Within r²SCAN, Ni3In2Ge (space group P6/mmm) is found to have a formation energy of -0.17 eV per atom.
Ca3LaH9 (space group P-3m1) was studied in DD-r2SCANH with spin-orbit coupling, where its excess of the least direct gap over the band gap by DD-r2SCANH equals 0.16 eV.
Within r²SCAN, a (10-11)-oriented surface of hexagonal Sr-Ca-Rh-Pd compound Sr3Ca3RhPd2 (space group P-6, No. 174) is found to have a surface energy of 0.62 J/m².
NiZr2Te4 (space group C2/m) was studied in r²SCAN, where its density equals 6.00 g/cm³, its energy above competing phases equals 6 meV/atom, its cohesive energy equals 4.50 eV/atom and its states at Fermi level equals 0.04 per eV per atom.